Computed values

One CO molecule in organosilicate glass (SiCOH) with one methyl group to three Si (modelled as Si30C10O55H30) (at one cell's lowest site, centred 3.27 Å from the nearest atom of the undisturbed glass, closest contact O to H 2.89 Å) was studied in r²SCAN on r²SCAN+rVV10 geometries (remark: not checked against measurements; the glass is a bond-switching model; a lower site may be missing), where its insertion energy (from the gas phase, negative when bound) equals -0.10 eV.

fluorine incorporated in place of oxygen in an amorphous oxide of In, Ga and Zn in the atomic ratio 5:1:3 (EF = EC, μ = ½E(F2) and ½E(O2), site with original d(O–Ga) = 1.79 Å, d(O–Zn) = 1.88 Å, d(O–In) = 2.10 Å) was studied in HISS (remark: a learned potential made the glass; not checked against measurements; one site in one model; includes a lasting rearrangement of the glass), where its charged-state formation energy (q = -1) equals 0.91 eV.

Within r2SCAN, the tetragonal polymorph of ZrO2 (P42/nmc) with carbon replacing 6.25% of the host cations (fully relaxed, single Zr30C2O64 SQS) (remark: not checked against measurements; the tetragonal cell is distorted, and is tetragonal only on average) is found to have a pseudocubic short-axis length of 5.111 Å, a bpc (apc ≤ bpc ≤ cpc) of 5.115 Å and a longest cell edge in the pseudocubic setting of 5.217 Å.

Within r2SCAN, a Zn atom (neighbours O at 1.93, 1.97 and 2.03 Å; nearest metal Ga at 2.77 Å; 1.91 Å from the defect) at an O vacancy (charge +1; the missing O was bonded to 2 Ga and 2 Zn; nearest metals Ga at 1.9 Å, Zn at 1.9 Å, Zn at 2.5 Å, Zn at 3.0 Å and Ga at 3.1 Å) in gallium zinc oxide (amorphous, 1 Ga per 1 Zn) (remark: a learned potential made the glass; this form is never the stable one in HSE06) is found to have a s-orbital spin population in the atom's PAW sphere of 0.029 electrons, a l = 1 projected spin population in the atom's PAW augmentation sphere of 0.026 electrons and a spin-up minus spin-down d occupation in the atom's PAW sphere of 0.007 electrons.

Within RPBE//rev-vdW-DF2, the reaction AlH2Br* → AlHBr* + H* on Mo(110) (remark: this method puts whole depositions too far uphill; a bond is so stretched that an adsorbate may be little more than its pieces) is found to have a reaction energy at infinite separation of the adsorbed species of 0.09 eV.

Ni at the coincidence interface of Rh(111) with Al-terminated α-Al2O3(0001) (one solute atom per 0.75 nm², matched at 3:1 surface cells, rotated by 30°, Al2O3 strained by -2.2% and -2.2%) was studied in r2SCAN (remark: this method missed its lab check; an idealized interface, with no sites tried inside the Al2O3; the cell's two interfaces act on each other across the thin layer; the host has moments that may be an artifact), where its Rice-Wang ΔW_sep per solute, solute retained on the cleaved Rh surface (< 0 embrittling) equals 0.04 eV and its segregation-induced change in ideal work of fracture per unit area, solute ending up on the Rh fracture surface equals 0.01 J m-2.

Within HSE06, hydrogen interstitial in an platinum(111)/amorphous ZrO2/platinum(111) stack (7.8 Å from the outer electrode plane, interface 2, amorphous ZrO2 region, 9.9×10¹³ per cm²) (remark: one site in one model; run without spin) is found to have a formal charge state of the defect at the electrode's EF of 1 e, a defect-to-electrode electron transfer (Bader charge analysis) of 0.42, a minimum bond length at the H atom (H–O bond) of 0.970 Å and a qB(H), the net Bader charge of 0.61 e.

The reaction Si-C + NH3 → Si-NH2 + H-C of one molecule with one Si-C bond in amorphous organosilicate dielectric (SiCOH) with a CH2 bridge fraction of 0.25 (model composition Si32C16O48H32) (at one 1.88 Å Si–C linkage selected for a low-energy saddle point, target Si bonded to 1 O and 3 C, leaving C to 2 H and 2 Si, with Si–C–X angles of 103°, 112° and 120°) was studied in PBE0-D3(BJ) on r²SCAN+rVV10 geometries (remark: the glass is a bond-switching model), where its calculated band gap at Γ of the host cell before the molecule is added equals 7.13 eV, its calculated supercell band gap at Γ with the unreacted molecule nearby equals 6.01 eV, its calculated transition-state band gap at Γ equals 4.62 eV and its calculated zone-center band gap of the reacted supercell equals 6.66 eV.

the aqueous oxidation of the Si-Si bond of SiH(OSiH3)2-SiH3 (a cluster model of silicon's native oxide) by HO2⁻ (microsolvated by 3 additional H2O, c(etchant) = 1 mol/L, oxidation in multiple steps) was studied in ωB97M-V/C-PCM//B3LYP-D4 (remark: this method missed its lab check), where its ΔG of the reactant complex vs. separated reactants (25 °C) equals 34.3 kJ/mol, its G(adduct intermediate) − G(separated reactants) at 25 °C equals -18.5 kJ/mol, its relative Gibbs energy of TS2 at 25 °C (forming Si–O, breaking Si–Si and O–O, separated reactants = 0) equals 19.2 kJ/mol and its ΔG of the product complex vs. separated reactants (25 °C) equals -561.6 kJ/mol.

Within r2SCAN, nitrogen substituting for oxygen in amorphous InGaZnO4 generated with a cooling rate of 270 K/ps (parent site O, CN = 3: Ga 1.82 Å, In 2.14 Å, In 2.32 Å, Fermi level: CBM, references: ½N2, ½O2) (remark: a learned potential made the glass; not checked against measurements, and a related check on crystals missed; a single hole may be bound too weakly; one site in one model) is found to have a charged-state formation energy (q = 0) of 4.47 eV.

Within r2SCAN, W substituting for Si (WSi) in 3C-silicon carbide [F-43m, no. 216] (charge state +2) is found to have an off-center displacement of W of 0.00 Å.

Within ωB97M(2)//PBE0-D3(BJ), the gas-phase reaction Zr(NMe2)2(OH)2 → Zr(NMe2)2(OH) + OH (remark: not checked against measurements) is found to have a BDE_298 of 524.2 kJ/mol.

Within HSE06, an O vacancy near the interface of amorphous SiO2 on amorphous InGaZnO4 (1.6 Å into the amorphous SiO2 from interface 1, total charge 0, reaction: the O vacancy + H2 → 2 H on its cations) (remark: one path at one site in one model; the bonds that change differ from those named; may include a change elsewhere in the stack; not checked against measurements) is found to have a relative energy of the initial state (zero: separated neutral site and H2 gas molecule) of 0.01 eV, an ETS − E(site⁰) − E(H2, gas) of 1.85 eV and a final-state energy on the reaction path, measured from the unreacted neutral site and isolated H2 of -0.35 eV.

Within r2SCAN, Hf substituting for In (HfIn) in indium nitride (InN) is found to have a d_min(Hf–N), q = +1 of 2.07 Å and an off-center distance of the Hf dopant, charge state +1 of 0.02 Å.

Within PBE0-D3(BJ)//ωB97X-D3(BJ), electron-impact cracking of Ir(PF3)4 gas to Ir(PF3)3⁺ + PF3 + 2e⁻ (remark: not checked against measurements) is found to have a reaction threshold energy from thermochemistry at 0 K of 9.35 eV.

Within B2GP-PLYP-D3(BJ)//ωB97X-D3(BJ), the gas-phase dissociative electron attachment e⁻ + Ru(EtCp)Me(CO)2 → Ru(EtCp)(CO)2⁻ + CH3 (remark: not checked against measurements) is found to have a reaction threshold energy from thermochemistry at 0 K of 0.31 eV.